First-principles data

According to r²SCAN on r²SCAN+rVV10 geometries, reacted GaI3 (split into GaI (on Cu) and 2 × I (on Cu)) on bare Cu(111) (coverage 1.14 per nm²) (remark: other products may be lower) has a work function Φ of the adsorbate/substrate system of 4.56 eV.